First-principles data

- monoclinic MoV6 (1 0 0) (space group C2/m), slab thickness = 13.3 Å: hybrid DFT (HSE06) density of states within about 0.2 eV of the Fermi energy 0.902 states/eV per atom
- cubic CrMnNb2 (1 1 0) (space group Fm-3m), slab thickness = 10.8 Å: r2SCAN+rVV10 density of states within about 0.2 eV of the Fermi energy 0.669 states/eV per atom, spin polarization P close to the Fermi level -38.24 %, maximum spin magnetic moment on a single atom 3.189 μ_B
- tetragonal InLa3Mg2 (1 0 1) (space group P4/mmm), slab thickness = 14.8 Å: DFT (PBEsol) density of states within about 0.2 eV of the Fermi energy 1.146 states/eV per atom
- Pd3AuZn (space group C2/c), (001) surface, 6.8 Å film: DFT (r2SCAN) density of states within about 0.2 eV of the Fermi energy 0.595 states/eV per atom
- tetragonal Co4Ir3 (1 0 1) (space group I4/mmm), slab thickness = 7.9 Å: DFT (PBEsol) density of states within about 0.2 eV of the Fermi energy 1.486 states/eV per atom, spin polarization P close to the Fermi level -19.36 %, maximum spin magnetic moment on a single atom 1.811 μ_B
- tetragonal Ni4Sc5Zn (1 0 1) (space group P4/mmm), slab thickness = 12.4 Å: hybrid DFT (HSE06) (remark: doubtful) density of states within about 0.2 eV of the Fermi energy 0.529 states/eV per atom
- orthorhombic Mo4TaTi (1 0 0) (space group Cmmm), slab thickness = 4.4 Å: r2SCAN+SOC density of states within about 0.2 eV of the Fermi energy 1.474 states/eV per atom
- cubic Br6Cs2Tc (1 1 0) (space group Fm-3m), slab thickness = 3.7 Å: DFT (r2SCAN) density of states within about 0.2 eV of the Fermi energy 1.807 states/eV per atom